Computed values

ZrSb2 in Pnnm, r2SCAN structure, axes c < a < b by DFT-r2SCAN => ballistic conductance per area (across the (001) plane) 0.0884 ×10¹⁵ S/m², ballistic conductance per area (across the (100) plane) 0.0678 ×10¹⁵ S/m², ballistic conductance per area (across the (010) plane) 0.118 ×10¹⁵ S/m², ballistic conductance per area (across the (110) plane) 0.0845 ×10¹⁵ S/m², ballistic conductance per area (across the (101) plane) 0.0879 ×10¹⁵ S/m², ballistic conductance per area (across the (011) plane) 0.0911 ×10¹⁵ S/m²
sapphire (Al2O3), complex formed by substitutional carbon on the aluminum site and an aluminum vacancy defect (CAl–VAl), charge 0, spin 1, about C1 symmetry, nucleus: Al with 6 O at 1.89 to 1.95 Å, part of the defect, 3.71 Å from the atom with the most spin by PBEsol on HSE06 geometries (remark: the ground state is unsure) => quadrupole coupling eQVzz/h of ²⁷Al 3.64 MHz, net spin on the atom (in its Voronoi cell) 0.000 electrons
Si(111), with one H on each top Si atom, etch step (*Si)GeI3 + H(g) → *Si• + GeHI3(g) (H• breaking the last Ge-Si back bond, from the Ge side), 1.15 nm² cell by HSE06-D3(BJ)//r2SCAN+rVV10 with a ωB97M-V cluster correction (remark: r2SCAN+rVV10 missed its lab check on barriers; semilocal DFT tends to lower or remove radicals' barriers) => activation barrier (from the adsorbed state) 0.33 eV, transition-state energy (relative to the separated reactants) 0.39 eV
amorphous InGaZnO_x (In/Ga/Zn molar ratio 1/3/6), Ga atom (bonded to 4 O; 3.45 Å from the defect) at interstitial H (charge -1; as H on metal; nearest metals Zn at 1.6 Å, Zn at 1.7 Å, Ga at 2.3 Å, Zn at 2.8 Å and In at 3.1 Å) by HSE06 on r2SCAN geometries (remark: such values missed their lab check; a learned potential made the glass; usually not the lowest form at this charge) => quadrupole coupling C_Q of ⁷¹Ga -20.8 MHz
the gas-phase dissociative electron attachment e⁻ + WClBr → WBr + Cl⁻ by CCSD(T)//ωB97X-D3(BJ) (remark: not checked against measurements; a ground state's spin is unsure) => thermochemical threshold energy at 0 K 0.95 eV
tetragonal BaTiO3(001) film (space group P4mm) between two short-circuited SrO-terminated SrRuO3(001) electrodes, 17 cation-containing layers, TiO2 facing the electrodes, film at -2% equibiaxial strain, cubic SrRuO3 perovskite strained into registry with it, atomically abrupt, monodomain by TASK on r2SCAN+rVV10 geometries (remark: not checked against measurements; sensitive to spin; a band edge is near the Fermi level in r2SCAN+rVV10, so carriers may spill into the film) => out-of-plane electric field in the film (negative if it opposes the polarization) -4.1 MV/cm
CH4 on CH3/Mo(110) at a precoverage of 5.3 CH3/nm², simulation cell of 1.12 nm² in the surface plane by r2SCAN+rVV10//rev-vdW-DF2 (remark: the same calculation in rev-vdW-DF2 missed its lab check on clean surfaces) => adsorption energy (negative if bound) -0.15 eV, change in adsorption energy from the clean surface (positive if weaker) 0.00 eV
reaction ring-C6* → chain-C6* on Al/Ir-terminated IrAl(110), chain-C6: a chain of bare carbon atoms, ring-C6: a ring of bare carbon atoms by rev-vdW-DF2 => C-C distance in the transition state (breaking bond) 2.07 Å, magnitude of the transition state's imaginary frequency (rigid slab) 392 cm-1, net Bader charge on the adsorbate in the transition state -2.52 e, zero-point correction to the forward barrier -0.04 eV
Si4O5N2 on Si(001), Si dangling bond (backed by three Si, a centre of the Pb family) near the interface, 0.9 Å into the Si from interface 1, total charge +1, reaction: among the atoms of Si-H + H in a bond of the channel, a step that breaks Si-H and Si-H and forms Si-Si and H-H by DFT-HSE06 (remark: one path at one site in one model; a more direct path may be much lower; the H2 is bound to the site; this method missed its lab check) => forward barrier 1.00 eV
N in place of one Rh atom in the top plane of the Rh(111) surface, N relaxes off the site by rev-vdW-DF2 (remark: metastable, as the impurity lies lower away from the site) => height of N above the clean surface's top atoms 1.13 Å, displacement of N from the lattice site 2.20 Å, distance from N to the nearest Rh 1.80 Å, Bader charge of N -0.57 e, largest displacement of a host atom 0.10 Å
monoclinic HfO2 in P21/c, F on O's site next to interstitial H, charge +1, spin 1/2, on the O site with 3 Hf at a mean 2.08 Å, about C1 symmetry, nucleus: O with 4 Hf at 2.12 to 2.29 Å, 2.13 Å from the atom with the most spin by DFT-HSE06 (remark: this charge is never the stable one) => isotropic ¹⁷O hyperfine coupling a -3.02 MHz, axial ¹⁷O hyperfine coupling b (A∥ = a + 2b) -7.05 MHz, net spin on the atom (in its Voronoi cell) 0.087 electrons, net p spin on the atom (in its PAW sphere) 0.021 electrons
amorphous ternary oxide containing indium and zinc in a mole ratio of 5 to 1, In atom (bonded to 5 O and 1 H; to 5 O without the defect; 2.34 Å from the defect) at an O vacancy holding two H (charge 0; as two H on metals; the missing O was bonded to 3 In; nearest metals In at 2.0 Å, In at 2.1 Å, In at 2.3 Å, In at 2.8 Å and In at 3.3 Å) by DFT-r2SCAN (remark: such values missed their lab check, which had only other elements; a learned potential made the glass) => quadrupole coupling C_Q of ¹¹⁵In 238 MHz, field-gradient asymmetry η 0.69
gaseous AuCl2, name: gold dichloride by ωB97X-D3(BJ) => zero-point energy 0.057 eV
anatase-phase TiO2 with 1 Ti replaced by In and 1 O replaced by F in a cell of 8 formula units, lowest arrangement found, stress-free, space group Cmm2, the ideal anatase cell's axes a ≤ b, single domain at 0 K and fixed strain by DFT (LDA) (remark: the same calculation in r2SCAN+rVV10 missed its lab check) => permittivity between fields of ±1 MV/cm (along b) 59.4, polarization induced by 1 MV/cm (along b) 5.17 μC/cm², energy density stored at 1 MV/cm (along b) 2.55 J/cm³
cubic In2O3, indium vacancy defect (VIn), In site type: 6 × O at mean 2.18 Å, spin polarization 1 μB at q = -2 and 0 μB at q = -3, metastable minimum used for q = -2 by DFT-r2SCAN (remark: one charge is never the lowest (negative U); such barriers missed their lab check, and real ones can be far lower) => classical capture barrier from the configuration-coordinate curves (electron capture at charge -2) 0.01 eV, Marcus capture barrier (electron capture at charge -2) 0.02 eV
CCN(ads) on Ir(111) by optB88-vdW//rev-vdW-DF2 (remark: the same calculation in rev-vdW-DF2 missed its lab check) => formation energy (against CH4(g), NH3(g) and H2(g)) 3.55 eV